We ran SevenNet-0 (machine-learned potential) on the FeNi6 (10-11) surface (space group R-3, rhombohedral) (film 12.3 angstroms in thickness) and found that its surface energy σ is 2.13 J m⁻².
We ran PET-OMat-S (machine-learned potential) on the RuCo4Ni3 (110) surface (space group Pmm2, orthorhombic) (film 4.1 angstroms in thickness) and found that its surface energy σ is 2.01 J m⁻².
We ran r2SCAN on the Ag3In (001) surface (space group Pmmn, orthorhombic) (film 15.3 angstroms in thickness) and found that its surface energy σ is 0.69 J m⁻².
We ran SevenNet-0 (machine-learned potential) on the MgHgS2 (100) surface (space group Pna21, orthorhombic) (film 7.1 angstroms in thickness) and found that its surface energy σ is 0.29 J m⁻².